Ag6Zn [R-3m] / DFT (r2SCAN) / colour parameter L*: 98 / color coordinate a*: -1 / color parameter b*: 2 / CIELAB chroma: 2